| crystal | symmetry | system | functional | result |
|---|---|---|---|---|
| RuPtAl2 | P4/mmm, no. 123 | - | DFT-HSE06 | average DOS within approximately ±0.2 eV of the Fermi level 0.115 states/eV per atom; arithmetic mean of the Voigt and Reuss shear moduli 129.8 GPa; polycrystalline Young's modulus (Hill) 326.6 GPa; Poisson's ratio νH in the Hill approximation 0.258; longitudinal sound speed in the polycrystalline material 6.076 km s⁻¹; transverse elastic wave velocity in the polycrystal 3.471 km s⁻¹ |
| Ru2CuPtO8 | Immm, no. 71 | -0.5% biaxial strain in the (100) plane | PET-OMat-S (machine-learned potential) | lowest Γ-point phonon frequency excluding acoustic modes (imaginary reported as negative) 120.6 cm^-1 |